Simulation summary

| Crystal | Space group | Case | Functional | Result |
|---|---|---|---|---|
| W2RuCo3 | R-3m | - | PBEsol | DOS near EF (about ±0.2 eV) 1.533 states/eV per atom; spin polarization near EF -5.04 % |
| Ta6InSn | Pm-3 | - | PBEsol | DOS near EF (about ±0.2 eV) 1.361 states/eV per atom |
| USi2 | I41/amd | - | PBEsol | DOS near EF (about ±0.2 eV) 1.690 states/eV per atom |
| TiRu3Al5 | Imm2 | under 5 GPa | PBEsol | DOS near EF (about ±0.2 eV) 0.427 states/eV per atom |
| Cu3Co5 | Pmm2 | - | r2SCAN | DOS near EF (about ±0.2 eV) 0.601 states/eV per atom; spin polarization near EF -53.46 %; max. atomic spin moment ms 1.898 Bohr magnetons |
| Y4SnSbS2 | P2/m | - | r2SCAN+SOC | DOS near EF (about ±0.2 eV) 0.292 states/eV per atom |
| Pt2Ni2Ru3Rh | I4mm | - | MS0 | DOS near EF (about ±0.2 eV) 1.165 states/eV per atom |
| Hg4SrAs2 | R-3m | uniaxial strain ∥ [11-20]: -2.4% | r2SCAN | DOS near EF (about ±0.2 eV) 0.294 states/eV per atom; longitudinal stress in uniaxial tension (+) or compression (−) -0.435 GPa |